{"compound": "VW3Rh8", "space_group": "C2/m", "method": "SOGGA11", "remark": "doubtful: it includes the strain energy of another functional's geometry", "formation energy referenced to the I4/mmm phases of WRh2 and VRh2 [meV/atom]": -0.555}